r²SCAN+rVV10 predicts that a vacant O site near the amorphous Al<sub>2</sub>O<sub>3</sub>/monolayer WSe<sub>2</sub> interface (2.1 Å into the amorphous Al2O3 from interface 1, total charge +1, reaction: H in the O vacancy → the vacancy + H on a nearby anion) (remark: one path at one site in one model; may include a change elsewhere in the stack; an end point may not be fully relaxed; the end is hardly a minimum; the path dips below its start; the reactants have a lower arrangement; not checked against measurements) has a reaction energy, ΔE of 2.30 eV. PBEsol on HSE06 geometries gives a Sn–C defect pair (SnHf–CO) in baddeleyite-type hafnium oxide (charge -1, spin 1/2, on the O site with 4 Hf at a mean 2.20 Å, about C1 symmetry, nucleus: O with 3 Hf at 2.08 to 2.26 Å and 1 Sn at 2.34 Å, 2.71 Å from the atom with the most spin) (remark: this charge is never the stable one) an isotropic hyperfine interaction with the oxygen-17 nucleus of -12.2 MHz, an anisotropic ¹⁷O hyperfine coupling constant b (A∥ = a + 2b) of -4.58 MHz, a ¹⁷O C<sub>Q</sub> of -1.18 MHz and a net spin within the atom's Voronoi cell of 0.030 electrons. PBE0-D3(BJ) on r²SCAN+rVV10 geometries gives the reaction Ge-S + HCl → Ge-Cl + H-S of one molecule with one Ge-S bond in GeS<sub>2</sub> (amorphous) (search over bonds of this kind, lowest result) (remark: the same calculation in r2SCAN+rVV10 missed its lab check on reaction energies; a learned potential made the glass; includes a settling of the glass itself) a net reaction energy E<sub>rxn</sub> (reference: molecule in vacuum and empty glass matrix, negative values favorable) of -1.35 eV. HSE06 on r²SCAN geometries gives thallium replacing silicon at the Shockley partial of 90° character in cubic silicon (Fd-3m) (Burgers vector 1/6⟨112⟩, line along ⟨110⟩, glide plane (111), core structure: glide set, with the double-period reconstruction, one defect per 15.4 Å of line) (remark: the same calculation in r2SCAN missed its lab check) a segregation energy to the dislocation for charge state -1, sign chosen so that positive means attraction of 0.79 eV and a segregation energy to the dislocation for charge state 0, sign chosen so that positive means attraction of 0.80 eV.